Computed values

DFT (r2SCAN) gives hexagonal Zr4AuC2Sb (space group P-6m2) an ε_1 at 633 nm of -2.1 and an ε_2 at 633 nm of 16. DFT (r2SCAN) predicts that tetragonal SrCaRu2Ge2 (space group P4mm) has an ε_1 at 633 nm of 4.3 and an ε_2 at 633 nm of 14. DFT (r2SCAN) predicts that MgNi4Al3 (space group R-3m) has an ε_1 at 633 nm of -0.99 and an ε_2 at 633 nm of 8.5. r2SCAN+rVV10 predicts that Ba4Sb2F (space group I4/mmm) has an ε_1 at 633 nm of 11 and an ε_2 at 633 nm of 2.4. DFT (r2SCAN) gives tetragonal Y2ScPt3Si4 (space group P-4m2) an ε_1 at 633 nm of 1.7 and an ε_2 at 633 nm of 18. DFT (r2SCAN) predicts that orthorhombic Ca2InAl (space group Amm2) has an ε_1 at 633 nm of -7.4 and an ε_2 at 633 nm of 16. DFT (r2SCAN) predicts that cubic ZrRhIrZn (space group F-43m) has an ε_1 at 633 nm of -2.3 and an ε_2 at 633 nm of 15. DFT (r2SCAN) predicts that orthorhombic Ca5MgPd6 (space group Immm) has an ε_1 at 633 nm of -11 and an ε_2 at 633 nm of 7.2. DFT (r2SCAN) predicts that LaWN3 (space group Amm2) has an ε_1 at 633 nm of 11 and an ε_2 at 633 nm of 3.2. DFT (r2SCAN) gives Ti2Nb5Mo4 (space group C2/m) an ε_1 at 633 nm of -5.1 and an ε_2 at 633 nm of 27. DFT (r2SCAN) predicts that Sr2Cu12Zn5 (space group R-3m) has an ε_1 at 633 nm of -17 and an ε_2 at 633 nm of 8.7. DFT (r2SCAN) predicts that orthorhombic SrCu2In3 (space group Cmcm) has an ε_1 at 633 nm of -1.6 and an ε_2 at 633 nm of 30. DFT (r2SCAN) predicts that FeNi6Pd (space group P-6m2) has an ε_1 at 633 nm of -12 and an ε_2 at 633 nm of 28. DFT (r2SCAN) predicts that Rh5IrS8 (space group F-43m) has an ε_1 at 633 nm of 6.8 and an ε_2 at 633 nm of 19. DFT (r2SCAN) predicts that hexagonal BaPd3Ag2 (space group P6/mmm) has an ε_1 at 633 nm of -0.76 and an ε_2 at 633 nm of 22. DFT (r2SCAN) gives orthorhombic YIrSi2 (space group Immm) an ε_1 at 633 nm of 5.6 and an ε_2 at 633 nm of 14. DFT (r2SCAN) gives cubic Y6Sn2ON (space group Fm-3m) an ε_1 at 633 nm of -5.2 and an ε_2 at 633 nm of 6.0. DFT (r2SCAN) gives cubic Cs3Ca4F12 (space group Im-3m) an ε_1 at 633 nm of 2.0 and an ε_2 at 633 nm of 0.00. DFT (r2SCAN) gives tetragonal Ca3LaSn12 (space group P4/mmm) an ε_1 at 633 nm of -28 and an ε_2 at 633 nm of 21. DFT (r2SCAN) gives orthorhombic Ta7Mo (space group Pmmm) an ε_1 at 633 nm of -2.3 and an ε_2 at 633 nm of 12. DFT (r2SCAN) predicts that orthorhombic Sr5Rh14B10 (space group Fmmm) has an ε_1 at 633 nm of 2.0 and an ε_2 at 633 nm of 17. DFT (r2SCAN) predicts that orthorhombic Sr2AuO3 (space group Immm) has an ε_1 at 633 nm of 2.6 and an ε_2 at 633 nm of 0.27. DFT (r2SCAN) gives YPd9Bi2 (space group P4/mmm) an ε_1 at 633 nm of -1.4 and an ε_2 at 633 nm of 31. r2SCAN+rVV10 predicts that monoclinic BiP (space group C2/m) has an ε_1 at 633 nm of -3.0 and an ε_2 at 633 nm of 14. DFT (r2SCAN) predicts that tetragonal HfCo2Pd (space group P4/mmm) has an ε_1 at 633 nm of 22 and an ε_2 at 633 nm of 29. DFT (r2SCAN) predicts that Sc2Mg2PtCuZn2 (space group P-4m2) has an ε_1 at 633 nm of -5.6 and an ε_2 at 633 nm of 7.3. r2SCAN+rVV10 gives monoclinic Sr2Sn2As2P (space group C2/m) an ε_1 at 633 nm of 9.5 and an ε_2 at 633 nm of 9.0. DFT (r2SCAN) gives Na2ZnGe (space group Cmcm) an ε_1 at 633 nm of 21 and an ε_2 at 633 nm of 16. DFT (r2SCAN) gives orthorhombic AgAl (space group Pmmn) an ε_1 at 633 nm of -18 and an ε_2 at 633 nm of 28. DFT (r2SCAN) gives tetragonal Cu5InSi (space group P4/mmm) an ε_1 at 633 nm of -9.7 and an ε_2 at 633 nm of 8.1. DFT (r2SCAN) gives Ba3Cu2Zn2P4 (space group P-3m1) an ε_1 at 633 nm of 15 and an ε_2 at 633 nm of 9.8. DFT (r2SCAN) gives RhPt (space group C2/m) an ε_1 at 633 nm of -33 and an ε_2 at 633 nm of 27.